{"compound": "thermal ALD of TiSi2 on Si/Ti-terminated C54-TiSi2(131) (axes a < b < c) from Ti(CH3)2Cp2, then SiH3CH3", "system": "doses: 10 Pa for 2 s then 100 Pa for 10 s, with 5 s purges", "method": "a mean-field microkinetic model on rev-vdW-DF2 (worse than guessing on published processes)", "remark": "this model missed its lab check; the model has no sink for the precursor's carbon, so any that stays limits growth; saturation is unsure, as dense layers rebuild the surface; no growth of TiSi2, with solid SiC favoured; that may be false, as this functional puts deposition too far uphill", "net Si growth per cycle (100 °C) [atoms/nm²]": 0.00, "net Ti growth per cycle (100 °C) [atoms/nm²]": 0.00}